First-principles data

LaScO3/PbTi0.5Hf0.5O3 heterostructure, pseudomorphic on PbTi0.5Hf0.5O3(001) | a dielectric-dependent hybrid + spin-orbit coupling (remark: this method failed a lab check: barrier for electrons) | conduction band discontinuity ΔE<sub>c</sub> (positive if higher in the second layer) -1.963 eV
crystalline Ca/a-HfO<sub>2</sub> interface | r²SCAN with HSE06 band edges (remark: a learned potential made the glass; doubtful) | Φ<sub>Bp</sub> 4.625 eV
Hf<sub>5</sub>Si<sub>3</sub> contact on Si(001), with Sn segregation | DFT (r2SCAN) | interface energy E<sub>int</sub> 0.94 J/m2
NiGe contact on CdZnTe<sub>2</sub>(110) | r²SCAN with HSE06 band edges (remark: this method failed a lab check: a barrier's change between two contacts on one III–V crystal; this method failed a lab check: a barrier's change between two nitrides or other such compounds on Si or Ge) | Φ<sub>Bn</sub> 0.65 eV | Φ<sub>Bp</sub> 0.83 eV
IrSi(010)/Ag(001) interface | r²SCAN+rVV10 | W<sub>sep</sub> 2.48 J/m2 | work of adhesion (capped at twice the metal surface energy) 2.48 J/m2 | contact angle (CA) 23 ° | interface distance d<sub>int</sub> 2.02 Å
Sn(100) on VC(001) (rock salt structure) | r²SCAN+rVV10 | W<sub>sep</sub> 0.98 J/m2 | work of adhesion (capped at twice the metal surface energy) 0.98 J/m2 | contact angle (CA) 50 ° | interface distance d<sub>int</sub> 2.45 Å
Zr5Si3 on O-terminated diamond(111) | DFT (r2SCAN) | interface energy E<sub>int</sub> -5.46 J/m2
cubic HfRu(110) grown on rhombohedral B<sub>6</sub>As(10-11) | r²SCAN+rVV10 | shortest nearest-neighbor distance across the interface 2.25 Å | interface dipole Δ -0.61 eV
tetragonal Ba<sub>2</sub>ZnN<sub>2</sub>(101) grown on orthorhombic LaOS(111) | r²SCAN+rVV10 | W<sub>sep</sub> 1.64 J/m2 | shortest nearest-neighbor distance across the interface 2.47 Å | interface dipole Δ -1.48 eV
tungsten carbide-structured TaN(10−10)/Ag(001) interface | r²SCAN+rVV10 | W<sub>sep</sub> 1.39 J/m2 | work of adhesion (capped at twice the metal surface energy) 1.39 J/m2 | contact angle (CA) 86 ° | interface distance d<sub>int</sub> 2.24 Å
TiSi<sub>2</sub>(111) (Fddd) grown on trigonal SiO<sub>2</sub>(01-11) | r²SCAN+rVV10 | shortest nearest-neighbor distance across the interface 1.64 Å
crystalline Ta3TiN4 on amorphous Al2O3 with 4.5 O/nm² between them | DFT (r2SCAN) (remark: a learned potential made the glass) | Φ<sub>m</sub> of the separated electrode 5.938 eV